Simulation summary

The (11-1) facet of CdSnSbP in Cc, no. 9 (terminated by half a plane of Sb over Sn, Sb and Sn, from the bulk band edges) was studied in r²SCAN+rVV10, where its E_vac − E_VBM equals 4.51 eV. Within HSE, the (20-1) facet of Sr8RhSi2O14 in C2, no. 5 (terminated by O over SiO, from the bulk band edges) is found to have an E_vac − E_VBM of 5.67 eV. Within r²SCAN, the (10-10) facet of Nd3CuGeS7 in P63, no. 173 (terminated by S over S and Nd, from the bulk band edges) (remark: 4f levels left out) is found to have an E_vac − E_VBM of 5.72 eV. The (110) facet of MgMnSi2O6 in C2/c, no. 15 (terminated by O over Mn, from the bulk band edges) was studied in HSE, where its E_vac − E_VBM equals 7.09 eV. The (110) surface of Mg2GaVN4 in Pmn21 (ending in Ga over N, from the bulk band edges) was studied in HSE, where its E_vac − E_VBM equals 5.54 eV. Within HSE, the (001) facet of double perovskite Sr2NiMoO6 in I4/m, no. 87 (terminated by Sr2O2 over NiMoO4, from the bulk band edges) is found to have an E_vac − E_VBM of 5.01 eV. The (100) facet of Sr4ZrTi3O12 (strontium zirconium titanium oxide) in P4/mmm, no. 123 (terminated by ZrTi3O8 over Sr4O4, from the bulk band edges) was studied in r²SCAN, where its E_vac − E_VBM equals 6.47 eV. The (0001) facet of RbYS2 (rubidium yttrium sulfide) in R-3m, no. 166 (terminated by half a plane of Rb over S, from the bulk band edges) was studied in r²SCAN+rVV10, where its E_vac − E_VBM equals 1.88 eV. Within r²SCAN+rVV10, the (001) surface of Cs2GeSe3 in C2/m (ending in Se over Cs, from the bulk band edges) is found to have an E_vac − E_VBM of 4.84 eV. The (110) facet of tetragonal BaWO4 (terminated by O over O, from the bulk band edges) was studied in HSE, where its E_vac − E_VBM equals 8.29 eV. Within r²SCAN, the (100) surface of MgZn2O3 in Imm2 (ending in MgZn2O3 over MgZn2O3, from the bulk band edges) is found to have an E_vac − E_VBM of 5.91 eV. The (010) facet of Cs3AsSe4 in Pnma, no. 62 (terminated by Cs over Se, from the bulk band edges) was studied in r²SCAN+rVV10, where its E_vac − E_VBM equals 3.88 eV.